Simulation summary

Compound & Case & Theory & Remark & Result \\
\hline
amorphous gallium-zinc oxide (5:1 Ga:Zn) & Ga atom (bonded to 5 O; to 4 O without the defect; 3.57 Å from the defect) at interstitial H (charge -1; as a hydroxyl; nearest metals Ga at 2.2 Å, Zn at 2.5 Å, Ga at 2.5 Å, Ga at 2.7 Å and Ga at 3.1 Å) & r2SCAN & such values missed their lab check; a learned potential made the glass; metals trap two of the electrons; includes a lasting rearrangement of the glass & nuclear quadrupole coupling constant C_Q of ⁷¹Ga -9.4 MHz; EFG asymmetry parameter η 0.61 \\
amorphous In-Ga oxide (In:Ga = 1:5) & Ga atom (bonded to 5 O at 1.88 to 2.13 Å), defect-free, quenched sample 8 & LAK on r2SCAN geometries & such values missed their lab check; a learned potential made the glass & nuclear quadrupole coupling constant C_Q of ⁷¹Ga 13.6 MHz \\